Computed values

At the rev-vdW-DF2 level, CH3CHOH adsorbed at Ru(0001) with 3.1 nm⁻² of pre-adsorbed Me-amd (1.59 nm² cell, Me-amd: N,N'-dimethylacetamidinate) (remark: this method missed its lab check on clean surfaces; the clean surface's cell may differ in width) shows a change in adsorption energy from the clean surface (positive if weaker) of 0.93 eV.
At the r2SCAN+rVV10//rev-vdW-DF2 level, Ir(C2H4)2Cp adsorbed on Ir(211) precovered with 7.7 CO per nm² (1.82 nm² cell) (remark: the same calculation in rev-vdW-DF2 missed its lab check on clean surfaces; it binds differently on the clean surface) shows a change in adsorption energy from the clean surface (positive if weaker) of 3.29 eV.
According to optB88-vdW//rev-vdW-DF2, H2* on Mo(110) at an EtCp precoverage of 2.3 nm⁻² (1.75 nm² cell) (remark: the same calculation in rev-vdW-DF2 missed its lab check on clean surfaces; an adsorbed state may be short-lived; it may split as it lands; the clean surface's cell may differ in width) has a change in adsorption energy from the clean surface (positive if weaker) of 0.25 eV.
According to RPBE//rev-vdW-DF2, Rh(EtCp)(cod) adsorbed on Rh(211) precovered with 11.2 H per nm² (1.78 nm² cell, cod: 1,5-cyclooctadiene) (remark: the same calculation in rev-vdW-DF2 missed its lab check on clean surfaces; an adsorbate's ring lies on the surface, and has nearly left its metal; an adsorbed state may be short-lived) has a change in adsorption energy from the clean surface (positive if weaker) of 0.77 eV.